Calculated properties

Formula	Space group	Case	Method	d$_{min}$(As–As) [Å]
Cd$_3$Zn$_6$Se$_3$AsTe$_5$	P1, no. 1	near configuration	r2SCAN	4.095
Ta9As2Te16	P1	middle pair	r2SCAN+D3(BJ)	3.556
Pt$_9$Ge$_5$As	Pm, no. 6	near configuration	r2SCAN	3.543